First-principles data

At the r2SCAN level, KSrTiTaN$_{4}$ [P4/nmm] shows a K$_{0}$ of 97 GPa.
According to r2SCAN, Ti$_{2}$Ir$_{2}$Au$_{2}$Al intermetallic [Immm] has a K$_{0}$ of 208 GPa.
At the r2SCAN level, Mg3NiTi4O12 [R-3] shows a K$_{0}$ of 184 GPa.
At the r2SCAN level, Pt$_{5}$Al$_{3}$ intermetallic [Cmmm] shows a K$_{0}$ of 223 GPa.
At the r2SCAN level, YHf$_{2}$N$_{3}$ (yttrium hafnium nitride) [P$\bar{3}$m1] shows a K$_{0}$ of 241 GPa.
At the r2SCAN level, CuAg5 [Cmmm] shows a K$_{0}$ of 110 GPa.
According to r2SCAN+D4, GaTiTeSe$_{2}$Cl [P$\bar{3}$m1] has a K$_{0}$ of 25 GPa.
At the r2SCAN+rVV10 level, W2Te3Se [Cmce] shows a K$_{0}$ of 42 GPa.
According to r2SCAN+U, Mn3Ge2O(PO4)6 [R-3] has a K$_{0}$ of 65 GPa.
According to r2SCAN, K2CdSiO4 [I-4] has a K$_{0}$ of 59 GPa.
According to r2SCAN+rVV10, Cs$_{2}$Pt$_{3}$In$_{5}$ intermetallic [R$\bar{3}$m] has a K$_{0}$ of 35 GPa.
According to r2SCAN+rVV10, Li$_{3}$Sb(OH)$_{6}$Cl$_{2}$ [C2] has a K$_{0}$ of 25 GPa.
At the r2SCAN+rVV10 level, Li$_{2}$MgCl$_{4}$ (lithium magnesium chloride) [Cmmm] shows a K$_{0}$ of 29 GPa.
At the r2SCAN level, AcOCl [P4/nmm] shows a K$_{0}$ of 71 GPa.
According to r2SCAN+rVV10, ordered InAs$_{0.75}$P$_{0.25}$ [P$\bar{4}$3m] has a K$_{0}$ of 63 GPa.
According to r2SCAN, Na$_{6}$MgCd$_{3}$Sb$_{2}$O$_{12}$ [P2] has a K$_{0}$ of 96 GPa.